First-principles data

Pr3Mo2N6(103) surface in I4/mmm was studied in r2SCAN, where its surface energy σ equals 1.35 J/m^2. Within perturbation theory (r2SCAN), KLiZnO2 in C2/m is found to have a high-frequency dielectric constant used as input to AMSET of 3.2. AlZr4N3 in P63/mmc was studied in r2SCAN, where its D_calc equals 6.34 g/cc, its energy relative to competing phases equals 22 meV per atom, its atomisation energy per atom equals 6.67 eV per atom and its DOS at E_F equals 0.24 per eV per atom. Hf3Sb in I-4 was studied in r2SCAN, where its spin polarization of the current (negative for minority spin) equals 0.00 %, its minimum plasma frequency over all directions equals 1.17 eV, its largest plasma energy ħω_p along any direction equals 1.88 eV, its ρ × λ equals 46.1 10⁻¹⁶ Ω m², its best-axis ρλ product equals 29.8 10⁻¹⁶ Ω m² and its highest ρλ among the transport axes equals 63.6 10⁻¹⁶ Ω m². Ra2Mg(BO3)2 in R-3m was studied in AMSET (on r2SCAN's bands), where its μ_e in the photodiode equals 36.9 cm²/Vs and its photodiode hole mobility μ_h equals 1.5 cm²/Vs. spinel CuZr2S4 was studied in r2SCAN+rVV10, where its D_calc equals 4.46 g/cc, its energy relative to competing phases equals -5 meV per atom, its atomisation energy per atom equals 5.61 eV per atom and its DOS at E_F equals 0.38 per eV per atom. Within r2SCAN, Sr4V4O11 in C2/m is found to have a D_calc of 4.88 g/cc, an energy relative to competing phases of 17 meV per atom and an atomisation energy per atom of 5.96 eV per atom. TiW2Si6 in C222 was studied in r2SCAN, quasi-harmonic to first order, where its direction-averaged linear expansion coefficient α_L(300 K) computed with the r2SCAN functional equals 7.2 ppm/K, its r2SCAN average linear TEC in the range 300–1000 K equals 8.0 ppm/K, its average Grüneisen parameter at 300 K (r2SCAN) equals 1.64 and its r2SCAN thermal pressure coefficient at 300 K equals 4.31 MPa/K.